DFT results

At the HSE level, RbCoF6 (space group R-3m, #166) (at the lattice parameters of RbIrF6) shows a calculated electronic band gap of 2.6 eV.